At the HSE06 on r²SCAN geometries level, an In atom (bonded to 6 O; 2.52 Å from the defect) at interstitial H (charge -1; as a hydroxyl; nearest metals Zn at 2.2 Å, Zn at 2.4 Å, In at 2.5 Å, Zn at 2.7 Å and In at 2.7 Å) in amorphous In-Ga-Zn oxide (In:Ga:Zn = 5:1:6) (remark: such values missed their lab check, which had only other elements; a learned potential made the glass; it may ionize in a larger cell; metals trap two of the electrons, and in HSE06 such forms are almost never as stable as charge +1) shows a ¹¹⁵In quadrupolar coupling constant C_Q of 165 MHz. According to rev-vdW-DF2, the band of the O-H stretch of hydrogen-bonded OH bonded to two Al (the lower in wavenumber of 2 such; one mode per cell) on amorphous Al2O3 with 7.2 OH per nm² (1.1 nm² cell) (remark: one small patch, and a learned potential made the glass) has a mean length of the bonds involved in the stretch of 0.996 Å.